Simulation summary

PET-OMat-S (machine-learned potential) gives monoclinic Ti4InPb [C2/m, #12] ((2+2) SL) a bulk modulus B_0 of 98 GPa.